DFT results

compound & theory & energy relative to hcp [meV per atom] \\
\hline
beta-Ti & GFN1-xTB (tight binding) & 137.8 \\